{"compound": "bare Cu(111)", "system": "reaction SiH3(NSi2H6) → SiH2(NSi2H6)* + H*, 0.88 nm² cell", "method": "RPBE//r²SCAN+rVV10", "remark": "r2SCAN+rVV10 missed its lab check on barriers", "activation barrier (from the adsorbed state) [eV]": 0.07, "transition-state energy (relative to the separated reactants) [eV]": 1.11}
{"compound": "single adatom of Ru on W(110) with one quarter of its top-layer sites taken by Si", "method": "transition-state theory on RPBE with r²SCAN+rVV10's prefactor", "remark": "not checked against measurements; the added element's arrangement is assumed; the prefactor is assumed, and may be tenfold off", "rate per path of exchange with a surface atom (25 °C) [s⁻¹]": 9600, "rate per path of exchange with a surface atom (100 °C) [s⁻¹]": 490000, "rate per path of exchange with a surface atom (250 °C) [s⁻¹]": 4.4e+07, "rate per path of exchange with a surface atom (400 °C) [s⁻¹]": 5.3e+08}
{"compound": "single Na atom on freestanding monolayer 1H-MoSe2 with a V_Mo defect", "system": "landing site, 80 atoms in the sheet supercell", "method": "r²SCAN+rVV10", "highest filled level relative to the vacuum (on the atom's side) [eV]": -4.66, "lowest empty level relative to the vacuum (on the atom's side) [eV]": -4.31}
{"compound": "dissociative attachment process e + Nb(SiH3)Cl4 → Cl + Nb(SiH3)Cl3⁻ in the gas phase", "method": "r²SCAN-D4//ωB97X-D3(BJ)", "remark": "not checked against measurements", "thermochemical threshold energy at 0 K [eV]": 0.97}
{"compound": "bare Ru(0001)", "system": "reaction [C2H3O2]* + Ru(dmbd)(CO)3 → [C2H3O2]Ru(dmbd)(CO)2* + CO (Ru(dmbd)(CO)3 = tricarbonyl(2,3-dimethylbutadiene)ruthenium) at a full inhibitor layer of acetic acid (bound by AcOH → C2H3O2* + ½ H2; 7.6 per nm²), less one molecule per cell,, 1.57 nm² cell", "method": "rev-vdW-DF2//r²SCAN+rVV10", "remark": "not checked against measurements; from a constrained structure, not a true saddle; the true top may be higher", "transition-state energy (relative to the separated reactants) [eV]": 2.24, "activation barrier (from the adsorbed state) [eV]": 2.61}
{"compound": "B + Tl system (two neutral atoms in free space)", "system": "state: lowest found, energy reference: free atoms", "method": "scalar-relativistic ωB97M-V", "remark": "not checked against measurements", "interaction energy (0.2 Å apart) [eV]": 6432.7, "interaction energy (0.25 Å apart) [eV]": 3989.9, "interaction energy (0.3 Å apart) [eV]": 2630.8, "interaction energy (0.35 Å apart) [eV]": 1790.0, "interaction energy (0.4 Å apart) [eV]": 1255.1, "interaction energy (0.45 Å apart) [eV]": 907.9}
{"compound": "methylated amorphous SiO2 (a model of SiOCH), with 2.8 Si-CH3 and 1.4 OH per nm²", "system": "RuO4 adsorbed on a full inhibitor layer of acetic acid (bound by AcOH + OH* → C2H3O2* + H2O; 0.7 per nm²), 1.45 nm² cell, gas at 10 Pa", "method": "transition-state theory on optB88-vdW//r²SCAN+rVV10", "remark": "not checked against measurements; one patch of a glass that a learned potential made; the slab may have a lower form; with estimated vibrations", "log10 of the equilibrium fractional coverage by the intact molecule, ignoring reactions (250 °C)": -5.5}
{"compound": "otherwise clean GaAs(111)B-2×2", "system": "reaction Cl* → Cl(g) (desorption of a radical) at a surface As adatom, an adjacent As free of adsorbates, cell area 1.66 nm²", "method": "r²SCAN+rVV10", "remark": "not checked against measurements", "desorption energy [eV]": 1.55}
{"compound": "the gas-phase ion-pair formation e⁻ + InBr2I → InBr2⁺ + I⁻ + e⁻", "method": "B2GP-PLYP-D3(BJ)//ωB97X-D3(BJ)", "remark": "not checked against measurements", "thermochemical threshold energy at 0 K [eV]": 7.49}
{"compound": "bare rutile TiO2(110)", "system": "etch step *OH + *OH → *O + H2O(g) (H2O forming from OH and a neighbouring OH; once the site has reacted with 2 HF), 1.15 nm² cell", "method": "r²SCAN+rVV10", "remark": "sensitive to the slab's thickness; the initial surface may have a lower form", "zero-point correction to the activation barrier [eV]": -0.10, "zero-point correction to the reaction energy (to the separated products) [eV]": -0.08}
{"compound": "amorphous In-Ga-Zn oxide (In:Ga:Zn = 5:1:6)", "system": "Zn atom (with a share of the trapped electrons; neighbours O at 1.96, 1.98 and 2.01 Å; nearest metal Zn at 2.39 Å; 6.14 Å from the defect) at interstitial H (charge -1; as a hydroxyl; nearest metals Zn at 2.3 Å, Zn at 2.4 Å, Zn at 2.8 Å, Zn at 2.8 Å and In at 2.8 Å)", "method": "r²SCAN", "remark": "not checked against measurements; a learned potential made the glass; it may ionize in a larger cell; metals trap two of the electrons, and in HSE06 such forms are almost never as stable as charge +1; includes a lasting rearrangement of the glass; without the cell's charged background, about 0.2 eV higher per unit of positive charge; with the core hole its sign may differ", "initial-state Zn 1s binding-energy shift (relative to its element's mean in the defect-free film) [eV]": 0.76, "initial-state Zn 1s binding-energy shift (relative to the same atom without the defect) [eV]": 1.01}
{"compound": "Σ3 (110) twist grain boundary in fcc Ir", "method": "r²SCAN", "remark": "this method missed its lab check", "grain boundary energy [J/m²]": 1.290, "excess volume per area [Å]": 0.36}
{"compound": "elementary step CH2* + O* → CH* + OH* on Rh(211)", "method": "r²SCAN+rVV10//rev-vdW-DF2", "remark": "the same calculation in rev-vdW-DF2 missed its lab check; the slab's lower magnetic state isn't used", "activation barrier from the separately adsorbed reactants [eV]": 0.83}
{"compound": "gas-phase reaction Y(OiPr)3 → Y(OiPr)2 + OiPr", "method": "a collision-limit estimate on ωB97M-V//PBE0-D3(BJ)", "remark": "not checked against measurements", "log10 of an upper bound on the high-pressure rate constant in s⁻¹ (200 °C)": -33.1, "log10 of an upper bound on the high-pressure rate constant in s⁻¹ (300 °C)": -24.1, "log10 of an upper bound on the high-pressure rate constant in s⁻¹ (400 °C)": -17.7}
{"compound": "clean Si(111)-2×2 with adatoms", "system": "reaction BCl3(g) → BCl2* + Cl* (dissociative adsorption; BCl2 goes to the Si rest atom and Cl to the Si adatom) at an adatom and the nearest rest atom (bare Si and bare Si), cell area 1.54 nm²", "method": "rev-vdW-DF2//r²SCAN+rVV10", "remark": "not checked against measurements", "adsorption energy before reaction (negative if bound) [eV]": -1.40, "reaction energy (from the separated reactants to the product) [eV]": -1.95}
{"compound": "a-InGaZnO (In:Ga:Zn = 3:1:1)", "system": "O atom (bonded to 2 In and 1 Ga; 2.79 Å from the defect) at an O vacancy holding one H (charge +1; as H on metal; the missing O was bonded to 3 In; nearest metals In at 2.0 Å, In at 2.1 Å, In at 2.2 Å, In at 3.2 Å and Ga at 3.6 Å)", "method": "r²SCAN", "remark": "not checked against measurements; a learned potential made the glass; without the cell's charged background, about 0.2 eV higher per unit of positive charge; with the core hole its sign may differ", "initial-state O 1s binding-energy shift (relative to its element's mean in the defect-free film) [eV]": 0.26, "initial-state O 1s binding-energy shift (relative to the same atom without the defect) [eV]": 0.22}
{"compound": "cubic Y2O3", "space_group": "Ia-3", "system": "Y-site Si next to a missing Y atom (Si_Y–V_Y), charge -2, C1 symmetry, local vibrational mode: the highest of 4, mainly a stretch of O-Si", "method": "r²SCAN", "remark": "its lab check passed, but had no case like this", "harmonic wavenumber [cm-1]": 872, "harmonic wavenumber (³⁰Si in place of ²⁸Si at the defect's Si) [cm-1]": 859, "harmonic wavenumber (¹⁸O in place of ¹⁶O at an O 1.64 Å from the defect's Si) [cm-1]": 848}
{"compound": "V_O defect in the interface region of a-HfO2 on a-InGaZn4O7", "system": "d = 5.4 Å from interface 1 into a-HfO2, local coordination 3 × Hf", "method": "HSE", "remark": "one site in one model; one charge is only metastable; the defect moves or rebonds away from this site; not converged with the cell's size; a lower structure may be missing; this method missed its lab check", "transition level above valence band of amorphous InGaZn4O7 (+2/+1) [eV]": 5.64, "transition level below conduction band of amorphous InGaZn4O7 (+2/+1) [eV]": -3.17, "transition level above valence band of amorphous HfO2 (+2/+1) [eV]": 5.51, "transition level below conduction band of amorphous HfO2 (+2/+1) [eV]": 0.05, "transition level above valence band of amorphous InGaZn4O7 (+2/0) [eV]": 4.58, "transition level below conduction band of amorphous InGaZn4O7 (+2/0) [eV]": -2.11}
{"compound": "the gas-phase ion-pair formation e⁻ + GaH3(SMe2) → GaH3⁻ + Me2S⁺ + e⁻", "method": "PBE0-D3(BJ)//ωB97X-D3(BJ)", "remark": "not checked against measurements", "thermochemical threshold energy at 0 K [eV]": 8.87}
{"compound": "gas-phase reaction RuBr3 + NH3 → RuBr2(NH2) + HBr", "method": "transition-state theory on CCSD(T)//PBE0-D3(BJ)", "remark": "not checked against measurements; the program warned about an electronic state; the products need a change of spin; the barrier from the reactants' complex may be much higher", "log10 of the rate per molecule in s⁻¹ under 100 Pa of the co-reactant (200 °C)": -1.2, "log10 of the rate per molecule in s⁻¹ under 100 Pa of the co-reactant (300 °C)": -0.4, "log10 of the rate per molecule in s⁻¹ under 100 Pa of the co-reactant (400 °C)": 0.2}
{"compound": "initial complex of YCl3 with Al(CH3)3 on the gas-phase ligand-exchange pathway to Y(CH3)Cl2 + Al(CH3)2Cl", "system": "spin singlet", "method": "PBE0-D3(BJ)//ωB97X-D3(BJ)", "remark": "not checked against measurements", "enthalpy at 298 K relative to the separated reactants [kJ/mol]": -79.7}
{"compound": "monoclinic HfZrO4", "space_group": "Pc", "system": "O-site C next to O-site F (C_O–F_O), ordered alloy, ground-state structure in each charge state", "method": "r²SCAN", "remark": "not checked against measurements", "lowest principal value of the elastic dipole (positive if it expands the crystal) (charge -1, Fermi level at the valence band top) [eV]": 2.6, "middle principal value of the elastic dipole (positive if it expands the crystal) (charge -1, Fermi level at the valence band top) [eV]": 12.0, "highest principal value of the elastic dipole (positive if it expands the crystal) (charge -1, Fermi level at the valence band top) [eV]": 14.3}
{"compound": "beta-Si3N4", "system": "Si-site B next to Si-site C (B_Si–C_Si), +1 charge state, spin-1, near-Cs symmetry", "method": "HSE", "remark": "such values missed their lab check; not corrected for spin contamination", "zero-field splitting D (spin-spin part only) [MHz]": 41427, "size of the zero-field splitting E (spin-spin part only) [MHz]": 190}
{"compound": "interstitial La in amorphous Al2SiO5", "system": "q = +1, E_F = E_g/2 above the VBM, average of the lowest-energy sites of all cells", "method": "r²SCAN+rVV10 on r²SCAN geometries", "remark": "not checked against measurements; a learned potential made the glass", "solution energy (against bulk La) [eV]": -2.41, "solution energy (against a free La atom) [eV]": -6.63}
{"compound": "hydroxylated m-ZrO2(-111) with 4.5 × 10¹⁴ bridging OH/cm²", "system": "MoO2Cl2 adsorbed on a full inhibitor layer of trimethoxy(propyl)silane (bound by Si(nPr)(OMe)3 + H* → SiC5H13O2* + CH4O; 2.3 per nm²), less one molecule per cell,, 1.33 nm² periodic slab, gas held at 10 Pa", "method": "transition-state theory on ωB97M-V//r²SCAN+rVV10", "remark": "not checked against measurements; with estimated vibrations", "log10 of the equilibrium fractional coverage by the intact molecule, ignoring reactions (400 °C)": 0.0}
{"compound": "a-SiBCN (8 at.% H, Si28B24N54C8H10 supercell)", "system": "reaction Si-C + HBr → Si-Br + H-C of one molecule with one Si-C bond, at one 1.89 Å bond picked for a low transition state and as typical, with the attacked Si bonded to 2 N and 2 C, and the leaving C to 1 B and 3 Si at angles of 81°, 103° and 115° to the bond", "method": "PBE0-D3(BJ) on r²SCAN+rVV10 geometries", "remark": "the glass is a bond-switching model; this glass's gap and easiest reactions may be those of defects; the molecule splits at another bond first", "calculated gap of the cell at Γ (in the product) [eV]": 4.28}
{"compound": "hexagonal TaN", "space_group": "P-6m2", "system": "WC-type structure, under a constant hydrostatic tension of 2 GPa", "method": "RPBE", "lattice constant a [Å]": 2.971, "lattice constant c [Å]": 2.918}
{"compound": "polar orthorhombic (Pca21) HfO2 with La on 6.25% of the cation sites and F on 3.12% of the anion sites", "system": "fully relaxed (zero stress), one Hf30La2O62F2 SQS realization, single ferroelectric domain, Voigt axes 1 ∥ long lattice vector and 3 ∥ P counted from fluorite", "method": "GGA-PBEsol", "remark": "not checked against measurements", "piezoelectric constant e33 [C/m²]": -1.36, "piezoelectric constant e31 [C/m²]": -1.63, "piezoelectric constant e32 [C/m²]": -1.26, "piezoelectric constant e15 [C/m²]": -0.25, "piezoelectric constant e24 [C/m²]": 0.72}
{"compound": "hydroxylated monoclinic HfO2(-111), with 2.3 terminal OH and 2.3 bridging OH per nm²", "system": "Br atom (in Br3Hf; bonded to Hf) of the adsorbed product of the step O-H* + HfBr4 → O-HfBr3* + HBr, coverage 0.76 per nm²", "method": "r²SCAN ΔSCF on r²SCAN+rVV10 geometries", "remark": "not checked against measurements; the product may have lower forms", "core-level Br 3d5/2 binding-energy shift (relative to Br bonded to Hf in gaseous HfBr4) [eV]": -2.20, "initial-state part of the Br 3d5/2 shift (relative to Br bonded to Hf in gaseous HfBr4) [eV]": -1.30, "final-state (screening) part of the Br 3d5/2 shift (relative to Br bonded to Hf in gaseous HfBr4) [eV]": -0.90}
{"compound": "wurtzite AlN", "space_group": "P63mc", "system": "antisite N on the Al sublattice (N_Al), spin state with total moment 0 μB for defect charge 0 and 1 μB for defect charge -1, metastable form of the defect at charge -1", "method": "DD-r²SCAN", "transition level above valence band (0/-1) [eV]": 3.29, "transition level below conduction band (0/-1) [eV]": 3.36}
{"compound": "R3m InGaZnO4 with 11.1% of the In atoms replaced by Nb (1.4×10²¹ cm⁻³)", "system": "non-SOC calculation, crystal with distinct Ga and Zn layers, ordered array of charge-neutral dopants, local symmetry C_s, undoped lattice constants from r2SCAN", "method": "TASK on r²SCAN geometries", "remark": "not checked against measurements; another form is close in energy, and other methods may prefer it; dopant states pin the Fermi level, so the carrier count is an estimate", "mean energy of the second-lowest majority-spin Nb d level in the conduction band (above the valence band edge) [eV]": 3.62, "bottom of the second-lowest majority-spin Nb d level in the conduction band (above the valence band edge) [eV]": 3.56, "top of the second-lowest majority-spin Nb d level in the conduction band (above the valence band edge) [eV]": 3.64, "filling of the second-lowest majority-spin Nb d level in the conduction band [%]": 21, "share on Nb of the second-lowest majority-spin Nb d level in the conduction band [%]": 76}
{"compound": "reaction Mo(cyclo[CCHCHCHCH])(Cp)* → Mo(Cp)* + cyclo[CCHCHCHCH]* on Mo(110)", "method": "RPBE//rev-vdW-DF2", "activation barrier from the adsorbed reactant [eV]": 0.70}